DFT-PBEsol predicts that HgPdTl2I6 [C2/m, monoclinic] has a formation energy of -0.56 eV atom⁻¹.